Calculated properties

amorphous Ga-Zn oxide (Ga:Zn = 2:1), Ga atom (bonded to 4 O; 3.77 Å from the defect) at an O vacancy with one H 3.4 Å away (charge +1; as H on metal; the missing O was bonded to 2 Ga and 1 Zn; the metals nearest to the vacant site are Ga at 1.7 Å, Ga at 2.0 Å, Zn at 2.1 Å, Ga at 3.3 Å and Zn at 3.4 Å)
functional: r2SCAN meta-GGA
remark: such values missed their lab check; a learned potential made the glass; the sign means little, as η is near 1
NQCC C_Q for Ga-71: -21.4 MHz
electric field gradient asymmetry parameter: 0.97

amorphous In-Ga-Zn oxide (In:Ga:Zn = 3:2:1), Ga atom (bonded to 4 O; 3.44 Å from the defect) at an O vacancy holding one H (charge +1; as H on metal; the missing O was bonded to 2 In and 2 Ga; nearest metals Ga at 1.8 Å, Ga at 2.1 Å, In at 2.5 Å, In at 2.6 Å and In at 3.6 Å)
functional: HSE06 on r²SCAN geometries
remark: such values missed their lab check; a learned potential made the glass
NQCC C_Q for Ga-71: 18.1 MHz